First-principles data

Mg2CdHgI8 (Pm)
functional: PBE+D3
remark: doubtful: it includes the strain energy of another functional's geometry
mixing energy relative to MgHgI₄ and MgCdI₄ in the P21/m structure: 0.102 meV atom⁻¹